First-principles data

Within HSE06+D3(BJ), a substitutional vanadium impurity at the molybdenum site (site 2 of 2) in titanium molybdenum sulfide TiMo2S6 (space group Cm) (1 in 6) is found to have a substitution energy of -0.15 eV.
Within DFT-r2SCAN, the (110) surface of LaTa2Ru3 (space group P4/mmm) (4.4 Å film) is found to have a surface energy of 1.87 J m⁻².
Within DFT-HSE06, a neutral bromine monovacancy (VBr) (next to 8 Br, 2 La, 1 Na and 1 Sr) in sodium strontium lanthanum bromide NaSrLaBr6 (space group P3) (27-atom cell) is found to have an average outward breathing displacement of the defect's nearest neighbours of -0.041 Å and a largest displacement of a host atom of 0.320 Å.
ordered Al0.5In1.5B2Sb3As (space group Cm) was studied in rev-vdW-DF2, where its E_form equals 0.33 eV per atom.
the Zr-Fe-Al compound Zr6FeAl2 (space group P-62m) was studied in AM05, where its mean density of states in a window of roughly ±0.4 eV centred on EF equals 1.091 states/eV per atom.
The (001) surface of Co-Ni-Al compound CoNi2Al4 (space group C2/m) (12.4 Å film) was studied in DFT-PBEsol, where its vacuum work function equals 4.75 eV.
Within DFT-HSE06, the (001) surface of Cr-Pd-Au compound CrPd3Au (space group C2/c) (9.0 Å film) (remark: not the ground state) is found to have a vacuum work function of 4.80 eV.
Within DFT-HSE06, the (10-10) surface of cesium strontium manganese bromide Cs2SrMnBr6 (space group P-3m1) (13.3 Å film) is found to have an ionisation energy of 6.17 eV.
the niobium chromium carbide Nb3CrC4 (space group Pm-3m) was studied in DFT-r2SCAN, where its total magnetic moment per atom equals 0.31 μB per atom.
The (11-20) surface of Co-Pt-Ni compound CoPt2Ni4 (space group R3m) (5.2 Å film) was studied in SevenNet-l3i5 (machine-learned potential), where its surface energy equals 2.09 J m⁻².
Within r2SCAN+rVV10, the calcium hydride CaH2 (space group Fm-3m) is found to have an onset energy of strong light absorption (abs. coeff. 10/μm) of 3.841 eV, a reflectance at 589 nm of 11.45 %, an index of refraction at 589 nm of 2.023, an imaginary part of the refractive index at 589 nm of 0.000, an index of refraction at 193 nm of 1.692 and an imaginary part of the refractive index at 193 nm of 0.717.
The (101) surface of Cl4Cs2I2Te (space group I4/mmm) (18.8 Å film) was studied in DFT-HSE06, where its calculated VBM–CBM gap equals 2.64 eV.
Within r2SCAN+D3(BJ), a neutral rubidium monovacancy (VRb) in ORb2S2Zn2 (space group C2/m) (28-atom cell, from the pure elements) is found to have a formation enthalpy of 3.88 eV.
The (110) surface of zirconium tin telluride ZrSnTe4 (space group Imma) (14.0 Å film) was studied in DFT-PBEsol, where its surface energy equals 0.28 J m⁻².
A substitutional zinc impurity at the silver site (ZnAg) (next to 8 Ag and 4 Cu) in Ag-Cu compound Ag4Cu (space group I4/mmm) (1 in 20) was studied in r2SCAN+SOC, where its mean density of states in a window of roughly ±0.4 eV centred on EF equals 0.247 states/eV per atom.
RuNiAl2 (space group P4/mmm) was studied in PET-OMat-S (machine-learned potential), where its volume per atom equals 12.8 A^3/atom.